Calculated properties

| Compound | Symmetry | Theory | Nearest neighbours (Cr–I) [Å] | Nearest neighbours (Tl–I) [Å] | Nearest neighbours (Cs–I) [Å] |
|---|---|---|---|---|---|
| cubic Cs₂TlCrI₆ | Fm3̄m, #225 | r²SCAN+U+rVV10 | 2.75 | 3.23 | 4.24 |